DFT results

Crystal; Space group; Theory; Remark; Enthalpy of formation [eV atom⁻¹]
AlRuVTa; F4̄3m; PET-OMat-S (machine-learned potential); -; -0.39
ordered Al₀.₁₂₅In₀.₆₂₅Ga₀.₂₅Te₀.₂₅Se₀.₇₅; Pm; SCAN+rVV10; doubtful: it includes the strain energy of another functional's geometry; -0.53
MoCr₅ZrP₄; Amm2; DFT (PBEsol); -; -0.66
HgCd₅S₃Te₃; Cm; DFT (PBEsol); -; -0.41
Ni₂VTiGe₄; I4/mmm; AM05; doubtful: it includes the strain energy of another functional's geometry; -0.30
NbRb₃Se₂Te₂; Fmm2; r2SCAN meta-GGA; -; -1.17
CdNa₂BrCl₃; Amm2; r2SCAN meta-GGA; -; -1.75
GeSSe; P2₁/c; r2SCAN+D3(BJ); -; -0.37
Sn₄YLa₃; Cm; r2SCAN+SOC; -; -0.90
Ga₂Ir₂LaSr; P3̄m1; r2SCAN meta-GGA; -; -0.71
Bi₂AuAs; R3m; DFT-LDA; doubtful: it includes the strain energy of another functional's geometry; 0.06
Ga₂In₅Sb₇; F222; DFT (PBEsol); -; 0.00